PET-OMat-S (machine-learned potential) run on BrCl5Cs2Ni (I4mm) finished: bulk modulus K = 11 GPa
MACE-MPA-0 (machine-learned potential) run on NiPd2Si4 (C2/m) finished: bulk modulus K = 132 GPa
HSE06 run on CaCu3Ge2O12Si2 (C2/m) finished: bulk modulus K = 257 GPa
PET-OMat-S (machine-learned potential) run on Li3ClI2 (Imm2) finished: bulk modulus K = 17 GPa
Stillinger-Weber (force field) run on Cd4S3SeTe2Zn2 (Cm) finished: bulk modulus K = 65 GPa
MACE-MPA-0 (machine-learned potential) run on CrIr4Ru (Amm2) finished: bulk modulus K = 359 GPa
PBEsol run on CuLaO3 (Pbcm) finished: bulk modulus K = 126 GPa
PET-OMAD-S (machine-learned potential) run on MgSe4Te2Zn5 (P31m) finished: bulk modulus K = 54 GPa
MACE-MPA-0 (machine-learned potential) run on Cu2NiSc3 (Cmmm) finished: bulk modulus K = 91 GPa
PBEsol run on Pt2Ta (Immm) finished: bulk modulus K = 284 GPa
PBEsol run on Ga2PSb (Pmn21) finished: bulk modulus K = 64 GPa
PBEsol run on O6PbSnTi2 (Amm2) finished: bulk modulus K = 71 GPa
PBEsol run on Ni4PtSc5 (P4/mmm) finished: bulk modulus K = 124 GPa
SevenNet-l3i5 (machine-learned potential) run on Co2IrPdSi2 (P4mm) finished: bulk modulus K = 236 GPa
PET-OMat-S (machine-learned potential) run on CoFe4Mn2 (R3m) finished: bulk modulus K = 62 GPa
PET-OMat-S (machine-learned potential) run on Ti2Cr (I4/mmm) finished: bulk modulus K = 117 GPa